Calculated properties

When PbCdSSe (R3m) (biaxial ε_∥ = +2%, (11-20) plane) is calculated with DFT-PBEsol, the lattice constant a is 4.118 Å, the lattice constant c is 20.32 Å, the density is 7.336 g/cm³, the mean distance to the nearest neighbour is 2.809 Å, the shortest distance from Se to its first shell of neighbours is 2.832 Å and the longest distance from Se to its first shell of neighbours is 3.029 Å.